DFT results

| Crystal | Case | Theory | Remark | Ionization energy from the bulk VBM averaged over both surfaces [eV] |
|---|---|---|---|---|
| substrate-free film of 8 cation layers cut parallel to (110) from crystalline GeO₂ of the α-PbO₂ structure type (Pbcn) | indexed with a = 4.3 Å, b = 5.3 Å, c = 4.8 Å, no adsorbates | r2SCAN+rVV10 | the same calculation in HSE06 missed its lab check; the k-mesh can miss a band edge | 8.31 |
| unsupported 8-cation-layer Hf₀.₅Zr₀.₅O₂ (100) slab cleaved from the tetragonal P42/nmc phase | hkl relative to a 3.6 Å × 3.6 Å × 5.2 Å cell, alternating Hf and Zr cation planes, each surface covered with 3 NH₃ per 37 Å² cell | r2SCAN+rVV10 | the same calculation in HSE06 missed its lab check; some molecules are loosely bound and turn easily; sensitive to the arrangement of H; the k-mesh can miss a band edge | 5.51 |